Computed values

crystal, system, functional, remark, thermochemical reaction threshold ΔE(0 K) [eV]
the gas-phase ion-pair formation e⁻ + W(C6H6)(CO)2 → W(C6H6)(CO)⁻ + CO⁺ + e⁻, -, ωB97M-V//ωB97X-D3(BJ), not checked against measurements; a ground state's spin is unsure, 15.63
gas-phase dissociative electron attachment e⁻ + Hf(OEt)4 → Hf(OEt)3⁻ + OEt, -, PBE0-D3(BJ)//ωB97X-D3(BJ), not checked against measurements; a structure keeps a stray imaginary mode, 4.59
gas-phase EI fragmentation pathway ZrCl4(AsH3) + e⁻ → [ZrCl4]⁺ + AsH3 + 2e⁻, -, r²SCAN-D4//ωB97X-D3(BJ), not checked against measurements, 11.33
gas-phase ion-pair formation e⁻ + Si(OMe)2(OiPr) → Si(OMe)2⁺ + OiPr⁻ + e⁻, -, PBE0-D3(BJ)//ωB97X-D3(BJ), not checked against measurements, 9.66
the gas-phase dissociative ionization e⁻ + CClBr → CCl + Br⁺ + 2 e⁻, -, B2GP-PLYP-D3(BJ)//ωB97X-D3(BJ), this method's mean absolute error is over its lab check's limit, 14.21
the gas-phase dissociative electron attachment e⁻ + AsClBr → AsBr⁻ + Cl, -, PBE0-D3(BJ)//ωB97X-D3(BJ), not checked against measurements, 1.85
the gas-phase dissociative electron attachment e⁻ + AlMe3(C2H4) → AlMe3⁻ + C2H4, -, r²SCAN-D4//ωB97X-D3(BJ), not checked against measurements, 0.28
gas-phase ion-pair formation e⁻ + GeMe3(SiCl3) → GeMe3⁺ + SiCl3⁻ + e⁻, -, B2GP-PLYP-D3(BJ)//ωB97X-D3(BJ), not checked against measurements, 6.80
the gas-phase ion-pair formation e⁻ + ZrF3Cl → ZrF3⁺ + Cl⁻ + e⁻, -, PBE0-D3(BJ)//ωB97X-D3(BJ), not checked against measurements, 9.44
the gas-phase ion-pair formation e⁻ + HfMeF3 → HfMeF2⁺ + F⁻ + e⁻, -, ωB97M-V//ωB97X-D3(BJ), not checked against measurements, 11.06
the gas-phase dissociative electron attachment e⁻ + SiMe2(NEtMe) → SiMe(NEtMe) + CH3⁻, -, PBE0-D3(BJ)//ωB97X-D3(BJ), not checked against measurements, 2.25
OH⁺ + SiH(OH)2 + 2e⁻ fragmentation channel of gas-phase SiH(OH)3 under electron impact, -, PBE0-D3(BJ)//ωB97X-D3(BJ), not checked against measurements, 18.50
gas-phase dissociative ionization e⁻ + RhH(chd) → RhH⁺ + chd + 2 e⁻, "chd: 1,3-cyclohexadiene", PBE0-D3(BJ)//ωB97X-D3(BJ), not checked against measurements, 10.60
gas-phase ion-pair formation e⁻ + GeMeCl2 → GeCl2⁻ + CH3⁺ + e⁻, -, B2GP-PLYP-D3(BJ)//ωB97X-D3(BJ), not checked against measurements, 9.59
the gas-phase dissociative ionization e⁻ + (SiMe2OMe)2O → (CH3)2SiOSi(CH3)2OCH3 + OCH3⁺ (rearranged) + 2 e⁻, "parent molecule: 1,3-dimethoxytetramethyldisiloxane", B2GP-PLYP-D3(BJ)//ωB97X-D3(BJ), not checked against measurements, 12.38
"process e⁻ + Ir(PF3)4 → Ir(PF3)3⁻ + PF3 (DEA, gas phase)", -, PBE0-D3(BJ)//ωB97X-D3(BJ), not checked against measurements, -1.35
gas-phase dissociative ionization e⁻ + AsH2Me → AsH2 + CH3⁺ + 2 e⁻, -, B2GP-PLYP-D3(BJ)//ωB97X-D3(BJ), not checked against measurements, 12.36
"dissociative ionization channel e⁻ + GaH3(PH3)(g) → GaH3⁺(g, loosely bound fragments) + PH3(g) + 2 e⁻", -, CCSD(T)//ωB97X-D3(BJ), not checked against measurements, 10.75
gas-phase dissociative electron attachment e⁻ + MoF5(NHMe) → MoF4(NHMe)⁻ + F, -, PBE0-D3(BJ)//ωB97X-D3(BJ), not checked against measurements, 0.87
the gas-phase dissociative ionization e⁻ + RuBr2(CO)2 → RuBr2(CO) + CO⁺ + 2 e⁻, -, r²SCAN-D4//ωB97X-D3(BJ), not checked against measurements, 15.80
gas-phase DEA process e⁻ + Rh(SiH3) → Rh + SiH3⁻, -, CCSD(T)//ωB97X-D3(BJ), not checked against measurements; a ground state's spin is unsure; an atom's spin-orbit lowering may be too small, 1.47
gas-phase dissociative ionization e⁻ + ZrCl3(dmp) → ZrCl2(dmp)⁺ + Cl + 2 e⁻, dmp: 3-dimethylaminopropyl, PBE0-D3(BJ)//ωB97X-D3(BJ), not checked against measurements, 10.43
gas-phase dissociative electron attachment e⁻ + SiF3(StBu) → SiF2(StBu)⁻ + F, -, PBE0-D3(BJ)//ωB97X-D3(BJ), not checked against measurements, 4.52
gas-phase dissociative ionization e⁻ + Ta(O)Me2 → TaMe2 + O⁺ + 2 e⁻, -, B2GP-PLYP-D3(BJ)//ωB97X-D3(BJ), not checked against measurements; spin-contaminated, 22.11
the gas-phase dissociative ionization e⁻ + SiH3F → SiH2F⁺ + H + 2 e⁻, -, ωB97M-V//ωB97X-D3(BJ), not checked against measurements, 11.96
gas-phase dissociative electron attachment e⁻ + Al(SiMe3)Cl → Al(SiMe3)⁻ + Cl, -, CCSD(T)//ωB97X-D3(BJ), not checked against measurements, 3.32
gas-phase ion-pair formation e⁻ + HfCp2Cl → HfCp2⁺ + Cl⁻ + e⁻, -, B2GP-PLYP-D3(BJ)//ωB97X-D3(BJ), not checked against measurements, 7.28
the gas-phase dissociative ionization e⁻ + WOCl → WO + Cl⁺ + 2 e⁻, -, r²SCAN-D4//ωB97X-D3(BJ), not checked against measurements; a ground state's spin is unsure, 18.00
gas-phase ion-pair formation e⁻ + Mo(EtCp) → Mo⁺ + EtCp⁻ + e⁻, -, B2GP-PLYP-D3(BJ)//ωB97X-D3(BJ), not checked against measurements, 7.65
gas-phase electron-impact dissociative ionization SiH2(CO) + e⁻ → H⁺ + SiH(CO) + 2e⁻, -, B2GP-PLYP-D3(BJ)//ωB97X-D3(BJ), not checked against measurements, 16.49
the gas-phase dissociative electron attachment e⁻ + ZrCl4(PMe3) → ZrCl3(PMe3)⁻ + Cl, -, ωB97M-V//ωB97X-D3(BJ), not checked against measurements, 3.63
H⁻ + AlH(AsH3)⁺ ion-pair channel of gas-phase AlH2(AsH3) under electron impact, -, CCSD(T)//ωB97X-D3(BJ), not checked against measurements, 8.65